First-principles data

Fr4SnTe4 (space group P-421c), (101) face; r²SCAN+rVV10; surface energy σ 0.18 J/m2
Ca2CuIn (space group I4/mmm); r2SCAN meta-GGA; volume per atom 25.5 Å³ per atom
Ti2P (space group Pnnm), (320) face; r2SCAN meta-GGA; vacuum work function 3.67 eV
NaTlBr2F2 (space group R-3m); r2SCAN meta-GGA; magnetization M 0.00 μB per atom